Relaxed structures from a DFT study of an N vacancy near the interface of amorphous Al2O3 on amorphous Si3N4

They can include metastable forms and reference structures, such as a clean host or a free molecule. Learned potentials proposed many of the starting structures, and made any amorphous part.

A periodic cell (Al52N71O78Si54, charge -1), relaxed in HSE06:
255
Lattice="11 0 0 0 11 0 0 0 22.616" pbc="T T T"
O 3.922 7.569 0.05
Si 5.804 1.12 0.233
N 6.587 2.651 0.243
O 0.104 4.763 0.222
Si 0.88 6.222 0.165
N 10.717 1.936 0.43
N 4.528 4.898 0.408
O 0.012 7.551 0.505
N 0.105 10.254 0.455
Si 10.118 8.906 0.708
Al 2.002 9.925 0.748
N 2.269 3.268 0.802
Si 5.984 4.17 0.801
Al 8.76 2.341 0.969
O 8.544 0.547 1.133
Si 3.146 1.78 1.068
N 2.167 6.083 1.248
N 1.951 0.644 1.317
Si 3.122 4.658 1.351
N 6.846 9.162 1.371
Si 0.29 0.67 1.527
Si 3.267 7.374 1.56
N 8.877 5.944 1.663
N 6 0.535 1.821
Si 6.175 7.65 1.876
Si 7.435 10.668 2.01
N 2.522 8.8 2.078
N 9.498 8.961 2.264
N 6.403 4.653 2.39
N 4.005 1.912 2.55
N 4.587 7.039 2.629
Si 8.804 7.388 2.628
N 8.793 3.135 2.701
Si 8.131 4.727 2.681
Si 4.783 0.409 3.021
N 3.607 4.484 3.052
N 10.871 0.335 3.154
Si 5.029 5.44 3.241
N 7.193 7.293 3.225
Si 3.359 9.508 3.402
Si 9.665 10.122 3.581
N 8.054 10.753 3.644
Si 3.311 2.925 3.744
N 2.741 0.058 3.957
N 1.625 2.521 3.997
Si 1.238 0.87 4.111
N 9.617 7.205 4.051
N 0.369 4.93 4.181
Si 8.827 3.085 4.449
N 5.546 0.6 4.548
N 8.437 4.958 4.47
Si 10.146 5.792 4.745
Si 7.219 6.391 4.676
N 5.705 5.598 4.827
Si 7.174 0.401 4.97
Si 0.679 3.565 5.014
N 2.902 8.884 5.089
N 10.005 9.512 5.166
N 7.63 2.168 5.289
N 4.003 2.76 5.357
N 10.2 2.779 5.518
Si 9.342 7.965 5.568
Si 2.667 10.536 5.601
N 1.101 0.27 5.74
Si 4.858 1.348 5.896
N 7.626 7.494 5.912
N 10.207 6.672 6.263
Si 5.195 5.513 6.441
Si 2.992 7.868 6.44
N 7.179 10.289 6.351
Si 10.831 10.413 6.378
N 1.48 3.706 6.539
N 3.763 0.293 6.649
Si 3.154 3.424 6.703
N 4.64 7.226 6.729
Si 7.146 2.878 6.816
N 3.768 4.946 7.042
N 9.698 0.493 7.083
Si 7.17 8.64 7.058
N 6.018 1.612 7.185
Si 10.009 2.155 7.189
N 1.853 6.757 7.193
N 6.256 4.354 7.281
Si 0.18 6.516 7.58
N 0.431 9.412 7.623
Si 8.327 10.668 7.56
N 8.763 8.972 7.678
N 8.591 2.864 7.83
N 3.187 8.977 7.844
N 3.476 2.53 8.148
Si 3.5 0.838 8.241
Si 0.859 3.92 8.151
Si 2.919 5.845 8.217
Si 4.548 7.992 8.247
N 0.223 2.379 8.494
N 10.684 5.076 8.474
N 6.182 8.402 8.552
Si 10.148 8.843 8.618
Si 1.815 9.643 8.627
N 2.019 0.316 8.832
Si 6.234 1.094 8.828
Si 6.013 4.043 9.046
N 10.714 7.37 8.99
N 7.579 0.024 9.062
N 2.133 4.615 9.07
N 4.743 0.474 9.388
N 3.808 6.872 9.383
Si 8.264 3.225 9.489
N 6.676 2.529 9.578
Si 3.234 3.439 9.603
N 7.483 4.79 9.588
Si 1.161 1.532 9.691
N 4.648 4.299 10.017
Si 10.575 6.028 9.954
N 9.903 9.784 9.967
Si 6.188 8.426 10.286
N 1.6 9.144 10.264
Si 8.37 10.311 10.436
N 2.303 2.461 10.638
Al 3.061 8.116 10.688
N 9.324 3.054 10.828
O 6.287 6.737 10.835
N 4.696 9.092 10.829
Si 7.657 5.732 10.894
O 9.191 6.212 10.894
Si 0.29 10.036 10.95
N 0.256 0.823 10.984
Al 4.552 5.81 11.026
Si 4.566 10.835 10.954
O 0.688 5.89 11.085
N 7.47 9.028 11.199
Si 9.822 1.583 11.572
N 8.64 0.41 11.675
O 3.234 0.114 11.908
O 3.417 6.9 11.935
N 5.667 0.41 12.135
Al 2.647 1.76 12.309
Al 9.223 3.973 12.44
O 7.669 4.963 12.423
O 10.974 9.562 12.415
O 4.955 5.192 12.792
Al 0.935 5.79 12.778
Al 7.348 0.3 12.899
Al 7.313 8.452 12.975
O 3.991 2.767 13.074
O 9.788 2.299 13.182
O 10.572 4.676 13.266
Al 5.335 1.743 13.44
O 2 4.449 13.36
Al 4.778 10.216 13.423
Al 4.307 7.231 13.458
O 6.17 7.235 13.467
O 1.43 1.706 13.715
O 1.114 7.184 13.719
Al 9.933 9.723 13.713
Al 6.502 5.486 13.796
O 8.884 8.265 13.803
O 7.07 1.765 13.928
Al 0.661 3.367 13.942
Al 3.697 4.405 13.948
O 3.943 8.84 13.9
O 6.628 9.836 13.895
O 8.743 10.904 14.26
O 4.454 0.575 14.477
O 3.806 6.166 14.772
Al 8.81 1.7 14.852
O 0.279 9.866 14.875
O 7.899 5.944 15.014
Al 0.869 8.199 15.024
Al 1.001 0.532 15.062
O 5.958 4.263 15.096
Al 8.821 7.403 15.397
O 8.768 3.409 15.486
Al 7.487 10.263 15.569
O 10.506 1.249 15.718
O 0.581 3.553 15.71
O 3.401 3.679 15.652
O 10.526 7.398 15.967
O 2.336 0.122 16.121
Al 7.47 4.552 16.142
Al 4.262 0.263 16.205
Al 3.087 6.774 16.228
O 2.182 8.293 16.192
O 8.118 8.762 16.327
O 8.175 0.868 16.447
O 6.037 10.726 16.394
Al 4.974 3.466 16.507
O 1.749 5.689 16.596
Al 10.082 3.576 16.658
Al 2.006 3.942 16.712
O 4.865 1.764 16.892
Al 0.171 6.297 17.201
Al 6.608 1.322 17.293
O 6.782 3.219 17.332
O 9.804 5.188 17.323
Al 2.346 9.713 17.281
Al 9.915 0.813 17.376
O 6.826 5.696 17.402
O 4.144 6.882 17.602
O 4.003 10.106 17.583
O 9.595 2.496 17.974
O 4.499 4.168 18.058
Al 5.878 7.003 18.053
O 9.575 10.188 18.07
Al 8.212 8.964 18.234
O 1.501 3.433 18.325
O 6.377 8.64 18.251
O 0.482 0.811 18.367
O 1.377 9.278 18.638
Al 5.408 10.092 18.67
O 6.692 0.382 18.831
Al 6.262 4.487 18.765
O 0.794 6.454 18.822
O 8.967 7.447 18.835
Al 3.798 6.212 19.302
Al 10.992 10.294 19.308
Al 1.461 1.93 19.432
Al 9.187 5.779 19.402
Al 9.175 3.177 19.524
O 5.542 6.088 19.545
Al 4.009 3.374 19.629
O 7.912 4.499 19.561
O 3.246 1.796 19.699
O 10.347 4.475 19.773
Al 1.118 4.829 19.925
Al 1.306 7.813 19.883
O 2.97 4.818 19.966
O 3.134 7.672 20.024
O 7.994 9.455 20.087
O 5.684 3.439 20.162
O 4.489 10.168 20.173
Al 7.881 0.307 20.298
O 8.073 2.101 20.344
O 10.868 8.778 20.408
O 9.771 0.272 20.464
Al 9.211 8.18 20.611
O 1.371 0.537 20.701
O 1.046 3.156 20.932
Al 3.301 0.344 20.96
O 9.088 6.445 21.109
Al 7.167 3.421 21.231
O 1.157 6.329 21.175
Al 4.092 8.679 21.208
O 5.865 8.127 21.393
Al 10.914 0.537 21.714
O 6.721 0.073 21.785
O 2.82 9.762 21.855
Al 7.029 9.252 22.146
O 6.859 5.156 22.222
O 8.801 3.671 22.259
O 8.853 8.789 22.28
N 4.159 1.213 22.406
Al 8.736 5.42 22.521
Al 5.516 6.574 22.474
Si 0.775 3.273 22.583

A periodic cell (Al52N71O78Si54, charge -2, net moment 1 μB), relaxed in HSE06:
255
Lattice="11 0 0 0 11 0 0 0 22.616" pbc="T T T"
O 3.922 7.573 0.05
Si 5.806 1.121 0.233
N 6.585 2.654 0.246
O 0.107 4.762 0.226
Si 0.881 6.221 0.166
N 10.721 1.937 0.436
N 4.528 4.902 0.404
O 0.016 7.552 0.51
N 0.107 10.255 0.459
Si 10.12 8.907 0.713
Al 2.005 9.928 0.74
N 2.272 3.271 0.801
Si 5.983 4.173 0.802
Al 8.763 2.347 0.98
O 8.543 0.555 1.135
Si 3.148 1.782 1.064
N 2.168 6.087 1.249
N 1.955 0.645 1.312
Si 3.124 4.663 1.35
N 6.848 9.169 1.365
Si 0.297 0.671 1.534
Si 3.265 7.381 1.56
N 8.874 5.955 1.666
N 5.995 0.538 1.822
Si 6.171 7.658 1.871
Si 7.433 10.676 2.013
N 2.52 8.809 2.075
N 9.495 8.971 2.268
N 6.397 4.661 2.391
N 4.005 1.921 2.545
N 4.584 7.044 2.625
Si 8.797 7.399 2.632
N 8.789 3.148 2.708
Si 8.124 4.739 2.687
Si 4.779 0.42 3.028
N 3.603 4.49 3.049
N 10.877 0.336 3.161
Si 5.023 5.449 3.245
N 7.185 7.304 3.221
Si 3.345 9.524 3.405
Si 9.661 10.132 3.59
N 8.053 10.775 3.647
Si 3.306 2.929 3.741
N 2.745 0.076 3.973
N 1.614 2.528 3.984
Si 1.235 0.874 4.132
N 9.598 7.224 4.063
N 0.35 4.952 4.186
N 5.549 0.627 4.547
Si 8.818 3.104 4.46
N 8.423 4.977 4.472
Si 7.203 6.415 4.681
N 5.694 5.615 4.829
Si 10.123 5.809 4.756
Si 7.175 0.435 4.976
Si 0.669 3.575 5.001
N 2.879 8.89 5.069
N 9.987 9.525 5.177
N 7.618 2.208 5.306
N 4.005 2.772 5.345
N 10.194 2.792 5.516
Si 9.308 7.985 5.581
Si 2.673 10.538 5.622
N 1.097 0.256 5.756
Si 4.866 1.373 5.904
N 7.588 7.537 5.906
N 10.151 6.677 6.279
Si 5.181 5.553 6.447
Si 2.942 7.872 6.422
N 7.162 10.33 6.353
Si 10.806 10.424 6.399
N 1.488 3.698 6.507
N 3.779 0.306 6.653
Si 3.159 3.436 6.69
N 4.592 7.252 6.714
Si 7.14 2.943 6.843
N 3.748 4.968 7.013
N 9.675 0.522 7.078
Si 7.13 8.681 7.063
N 6.011 1.674 7.196
Si 9.992 2.183 7.201
N 1.798 6.765 7.177
N 6.27 4.442 7.31
Si 0.13 6.52 7.591
N 0.375 9.408 7.648
Si 8.304 10.704 7.57
N 8.722 9.001 7.691
N 8.596 2.942 7.838
N 3.125 9.006 7.797
N 3.463 2.542 8.132
Si 0.886 3.9 8.116
Si 3.504 0.854 8.248
Si 2.889 5.862 8.192
Si 4.487 8.029 8.231
N 0.231 2.377 8.475
N 10.728 5.062 8.462
N 6.116 8.462 8.521
Si 1.776 9.661 8.624
Si 10.095 8.835 8.653
N 2.019 0.327 8.831
Si 6.232 1.184 8.85
N 2.137 4.611 9.037
N 10.593 7.33 9.024
N 7.571 0.103 9.061
Si 6.05 4.167 9.095
N 3.727 6.907 9.349
N 4.749 0.545 9.41
Si 8.282 3.327 9.515
N 6.693 2.632 9.575
Si 3.241 3.452 9.59
Si 1.157 1.542 9.7
N 7.499 4.92 9.69
N 4.632 4.337 10.006
Si 10.715 5.961 9.97
N 9.861 9.795 9.985
N 1.545 9.143 10.243
Si 6.096 8.452 10.267
Si 8.331 10.359 10.434
N 2.295 2.492 10.632
Al 2.997 8.113 10.693
N 9.351 3.032 10.819
O 6.079 6.802 10.769
N 4.603 9.128 10.779
Si 0.262 10.057 10.947
N 0.248 0.831 10.979
Al 4.512 5.84 11.017
O 9.438 5.755 11.019
Si 7.699 5.972 10.989
Si 4.528 10.854 10.96
O 0.895 5.968 11.053
N 7.387 9.093 11.148
Si 9.829 1.605 11.624
N 8.64 0.426 11.692
O 3.188 0.158 11.859
O 3.383 6.91 11.943
N 5.657 0.363 12.15
Al 9.308 4.287 12.165
Al 2.65 1.783 12.309
O 7.644 4.974 12.44
O 10.988 9.564 12.415
O 4.917 5.203 12.802
Al 1.027 5.765 12.769
Al 7.352 0.239 12.9
Al 7.378 8.315 12.866
O 4.025 2.74 13.087
O 9.922 2.246 13.225
O 10.62 4.684 13.216
Al 5.345 1.689 13.45
O 2.008 4.373 13.356
Al 4.319 7.175 13.459
O 6.171 7.207 13.494
Al 4.87 10.132 13.453
O 1.475 1.673 13.732
O 1.148 7.147 13.741
Al 9.951 9.701 13.716
Al 6.511 5.454 13.779
O 8.925 8.232 13.79
Al 0.578 3.295 13.893
O 3.963 8.794 13.906
O 6.685 9.749 13.865
O 7.076 1.695 13.952
Al 3.697 4.366 13.951
O 8.767 10.874 14.27
O 4.476 0.505 14.477
Al 8.843 1.688 14.815
O 3.794 6.129 14.787
O 0.3 9.836 14.879
O 7.909 5.922 15.033
Al 0.88 8.17 15.03
Al 1.027 0.506 15.054
O 5.958 4.238 15.1
Al 8.83 7.38 15.382
O 8.768 3.378 15.506
Al 7.509 10.228 15.543
O 10.537 1.219 15.73
O 0.557 3.547 15.682
O 3.402 3.641 15.661
O 10.533 7.371 15.972
O 2.351 0.096 16.133
Al 7.473 4.525 16.131
Al 4.28 0.225 16.2
Al 3.088 6.747 16.233
O 2.182 8.265 16.213
O 8.138 8.737 16.328
O 8.2 0.841 16.445
O 6.062 10.686 16.39
Al 4.978 3.436 16.503
O 1.754 5.661 16.611
Al 10.081 3.555 16.66
Al 1.985 3.91 16.68
O 4.887 1.729 16.879
Al 0.177 6.272 17.201
Al 6.633 1.295 17.272
O 6.792 3.193 17.34
Al 2.357 9.692 17.285
Al 9.919 0.791 17.366
O 9.812 5.165 17.355
O 6.835 5.669 17.409
O 4.152 6.863 17.605
O 4.019 10.074 17.584
O 9.607 2.474 17.984
Al 5.888 6.979 18.05
O 4.516 4.143 18.058
O 9.582 10.169 18.082
Al 8.221 8.946 18.223
O 1.497 3.413 18.312
O 6.388 8.616 18.258
O 0.486 0.79 18.376
O 1.389 9.268 18.651
Al 5.425 10.075 18.665
O 6.706 0.367 18.827
Al 6.271 4.461 18.759
O 0.79 6.441 18.828
O 8.971 7.437 18.843
Al 3.806 6.199 19.3
Al 10.995 10.28 19.311
Al 1.464 1.917 19.422
Al 9.198 5.762 19.39
Al 9.179 3.162 19.522
O 5.548 6.071 19.548
Al 4.017 3.362 19.621
O 7.917 4.484 19.57
O 3.25 1.785 19.693
O 10.351 4.456 19.79
Al 1.121 4.817 19.919
Al 1.31 7.802 19.883
O 2.972 4.805 19.956
O 3.139 7.659 20.026
O 7.991 9.444 20.101
O 5.688 3.426 20.169
O 4.498 10.162 20.169
Al 7.887 0.299 20.296
O 8.082 2.092 20.358
O 10.872 8.766 20.413
O 9.776 0.26 20.472
Al 9.214 8.167 20.612
O 1.377 0.539 20.71
O 1.056 3.151 20.935
Al 3.307 0.341 20.955
O 9.095 6.433 21.108
Al 7.173 3.419 21.233
O 1.163 6.323 21.178
Al 4.095 8.674 21.203
O 5.867 8.122 21.393
Al 10.918 0.538 21.718
O 6.722 0.074 21.785
O 2.823 9.759 21.849
Al 7.036 9.252 22.135
O 6.86 5.159 22.226
O 8.8 3.672 22.274
O 8.858 8.778 22.284
N 4.16 1.213 22.402
Al 8.736 5.422 22.526
Al 5.515 6.575 22.473
Si 0.778 3.272 22.583
